Simulation summary

crystal & symmetry & system & method & remark & result \\
\hline
wurtzite aluminium nitride & - & Li at the Al position complexed with Zn at the Al position, charge -1, spin 1, about Cs symmetry, nucleus: N with 2 Al at 1.86 Å, 1 Zn at 1.98 Å and 1 Li at 2.15 Å, 3.49 Å from the atom with the most spin & r2SCAN on HSE06 geometries & in a test radical the isotropic part was over 25% off the all-electron value & isotropic ¹⁴N hyperfine coupling a 20.7 MHz; axial ¹⁴N hyperfine coupling b (A∥ = a + 2b) 15.8 MHz \\
h-boron nitride & P6$_{3}$/mmc & Be at the B position complexed with Si at the B position, at the measured lattice, charge +1, spin 1/2, about C1 symmetry, nucleus: N with 3 B at 1.44 to 1.48 Å, 2.51 Å from the atom with the most spin & PBEsol on HSE06 geometries & - & isotropic ¹⁴N hyperfine coupling a 0.54 MHz; axial ¹⁴N hyperfine coupling b (A∥ = a + 2b) 1.60 MHz; quadrupole coupling eQVzz/h of ¹⁴N -0.32 MHz; net spin on the atom (in its Voronoi cell) 0.033 electrons \\
wurtzite gallium mononitride & P6$_{3}$mc & Sc at the Ga position complexed with a Ga-site vacancy, charge -2, spin 1/2, about C1 symmetry, nucleus: N with 4 Ga at 1.95 to 1.96 Å, 2.97 Å from the atom with the most spin, the higher in isotropic coupling's size of 2 such & HSE06 & - & isotropic ¹⁴N hyperfine coupling a 4.88 MHz; axial ¹⁴N hyperfine coupling b (A∥ = a + 2b) 2.01 MHz; quadrupole coupling eQVzz/h of ¹⁴N 0.06 MHz; net spin on the atom (in its Voronoi cell) 0.035 electrons; net s spin on the atom (in its PAW sphere) 0.002 electrons; net p spin on the atom (in its PAW sphere) 0.025 electrons \\